DFT results

CoPt$_{3}$Ni$_{3}$ in #160 / PET-OMat-S (machine-learned potential) / mean atomic volume 13.2 Å3/atom
Sc$_{3}$Al$_{5}$Ir$_{4}$Co$_{2}$Ni$_{2}$ in #6 / r²SCAN / mean atomic volume 14.0 Å3/atom
Y$_{4}$In$_{3}$GaAl$_{8}$ in #139 / r²SCAN / mean atomic volume 20.4 Å3/atom
Ti$_{3}$TaCu$_{2}$ in #123 / HSEsol (remark: doubtful: this method may have relaxed the cell to another structure than the given one) / mean atomic volume 15.2 Å3/atom
NiPdSi in #189 / HSE / mean atomic volume 12.6 Å3/atom
Bi3SbW2O12 in Cm / GGA-PBEsol / mean atomic volume 13.6 Å3/atom
Ag4Cd2Si2SeSTe6 in P1 / PET-OMAD-S (machine-learned potential) / mean atomic volume 28.6 Å3/atom
Ti$_{10}$AlGa in #12 / PET-OMat-S (machine-learned potential) / mean atomic volume 16.9 Å3/atom
Ni$_{3}$Al$_{2}$ in #43 / EAM (force field) / mean atomic volume 11.4 Å3/atom
Pd$_{3}$V$_{2}$S$_{8}$ in #164 / rVV10 / mean atomic volume 23.0 Å3/atom
Ga$_{3}$BN$_{4}$ in #215 / MACE-MPA-0+D3(BJ) (machine-learned potential) / mean atomic volume 9.7 Å3/atom
Pb$_{2}$GeO$_{4}$ (lead orthogermanate) in #70 / HSE / mean atomic volume 16.6 Å3/atom